According to transition-state theory on RPBE with r2SCAN+rVV10's prefactor, a single cobalt adatom at an A-type step, with its square microfacet, on Ir(111) (remark: the same calculation in r2SCAN+rVV10 missed its lab check on barriers) has a hop frequency per pathway along the bottom of the step at 25 °C of 0.058 s⁻¹, a hop frequency per pathway along the bottom of the step at 100 °C of 40 s⁻¹, a hop frequency per pathway along the bottom of the step at 250 °C of 69000 s⁻¹ and a hop frequency per pathway along the bottom of the step at 400 °C of 4.3e+06 s⁻¹.

At the HSE06 ΔSCF on r2SCAN+rVV10 geometries level, a C atom (in C4H10Al; bonded to 2 H, C and Al) of reacted AlEt3 (split into C4H10Al (on Hf and O) and C2H5 (on Hf)) on bare monoclinic HfO2(001) (coverage 0.95 per nm²) (remark: not checked against measurements; the surface is metastable, as it has a lower form; other products may be lower) shows a ΔBE(C 1s) vs. C bonded to 2 H, C and Al in AlEt3(g) of -0.54 eV.